| formula | system | method | remark | energy of the transition state with respect to the separated reactants [eV] | transition-state energy difference between the inhibited and uninhibited surfaces (inhibited − uninhibited, each at its best site) [eV] |
|---|---|---|---|---|---|
| W (110), bare | reaction Ta(NMe2)5 → Ta(NMe2)4* + NMe2* (Ta(NMe2)5 = pentakis(dimethylamido)tantalum) at a full inhibitor layer of (dimethylamino)trimethylsilane (bound by SiMe3(NMe2) → SiC5H14N* + ½ H2; 2.0 per nm²), less one molecule per cell,, 1.48 nm² supercell | rev-vdW-DF2//r2SCAN+rVV10 | not checked against measurements; the top may be a constrained point on the way into the layer | -0.09 | 1.95 |